Calculated properties

[PBEsol] Sn (P43212): energy relative to the diamond structure = 27.46 meV/atom